Calculated properties

We ran PBE on monoclinic CO8Si3 in C2, no. 5 and found that its electron band mass is 0.53 m_0.